Cu2 Hg1 S4 Si1 (space group I4̄2m) by r²SCAN → hole mass (harmonic mean over directions) 0.462 m_e, shear modulus (Hill average) 30.47 GPa, Young's modulus (Hill average) 81.19 GPa, elastic constant C11 109.3 GPa, elastic constant C12 70.99 GPa
(101)-oriented Hf1 Mo4 Ta5 surface (space group P4/mmm), 6.3 Å film by r2SCAN+SOC → work function 3.8 eV